formula	symmetry	method	ΔEf [eV per atom]
W₃Ag	Pm-3m	DFT (LDA)	0.48
Pt₂NiPdGe₂Si₂	Pm	MACE-MPA-0 (machine-learned potential)	-0.51
Hf₂V	P-6m2	SevenNet-0 (machine-learned potential)	0.24
BaSr₂Cr₃O₉	P1	PBE+U	-2.56